Computed values

According to r2SCAN, hexagonal ScSn3 (space group P6_3/mmc) has a density of states N(E) averaged over approximately EF ± 0.4 eV of 0.545 states/eV per atom.

According to PBEsol, the (10-10) surface plane of hexagonal ZrSiC2 (space group P6_3mc) (d_slab = 5.7 Å) has an EA of 2.95 eV.